Computed values

| formula | system | theory | remark | Bader electron transfer from the defect to the electrode | net atomic charge of F from Bader analysis [e] |
|---|---|---|---|---|---|
| F on O's site in a stack of amorphous Al2O3 between W(110) electrodes | 1.9 Å from the electrode's outer plane at interface 1, at a site bonded to 1 Al + 3 W, 8.8×10¹³ per cm² | LAK | one site in one model; unstable Bader basins | 0.37 | -0.88 |